With LDA, we obtain for monoclinic In₄Ga₂As₂PSb₃ [C2] a mixing enthalpy with respect to C2 In₄Ga₂P₃Sb₃ and C2 In₄Ga₂As₃Sb₃ of -1.216 meV/atom.